r2SCAN+rVV10 on rescaled r2SCAN geometries predicts that interstitial H in Ni3Si (Pm-3m) (under 1 bar of H2, if no compound forms) (remark: not checked against measurements) has a log₁₀ solubility of H (H/host atomic ratio) at 100 °C of -2.0, a log₁₀ solubility of H (H/host atomic ratio) at 400 °C of -3.0 and a log₁₀ solubility of H (H/host atomic ratio) at 800 °C of -3.4.
RPBE predicts that the extrinsic stacking fault on (1 1 1) with displacement vector 1/6[1 1 -2] on each of two planes in fcc Ir (remark: not checked against measurements) has a stacking fault energy of 0.337 J/m².